DFT results

Formula	Symmetry	Functional	Total magnetic moment per atom [μB per atom]
monoclinic Li5Co3O8	#12	r2SCAN+U	0.0